Calculated properties

Q: What does PBEsol give for diffusion of the Si self-interstitial along the (131) twin boundary in C54 TiSi2 (taking a as the shortest and c as the longest cell axis) (remark: not checked against measurements)?
A: The E_segr vs the same defect in bulk TiSi2 (<0 = bound) is -0.25 eV.

Task: estimate the RPBE result for diffusion of the Ti vacancy along the metastable form of the coincidence interface of C54 TiSi2(001) with N-terminated wurtzite AlN(000-1) (supercell of 4:9 surface unit cells, 0.1° in-plane rotation, 2.5% and 1.9% strain applied to AlN, indexed with a < b < c) (remark: the same calculation in r2SCAN missed its lab check; an idealized interface; the clean interface may be only metastable).
Answer: E_segr vs the same defect in bulk TiSi2 (<0 = bound) -2.27 eV